optB88-vdW//r2SCAN+rVV10 gives the reaction [C8H17S]* + Hf(NMe2)4 → NMe2* + [C8H17S]Hf(NMe2)3 (Hf(NMe2)4 = tetrakis(dimethylamido)hafnium) at a full inhibitor layer of 1-octanethiol (bound by OctSH + OH* → C8H17S* + H2O; 4.2 per nm²), less one molecule per cell, on non-crystalline HfO2 with 6.7 surface OH groups per square nanometer (1.19 nm² surface unit cell) (remark: not checked against measurements; from a constrained structure, not a true saddle; one patch of a glass that a learned potential made; the products lie above the transition state) a transition-state energy (relative to the separated reactants) of -0.41 eV.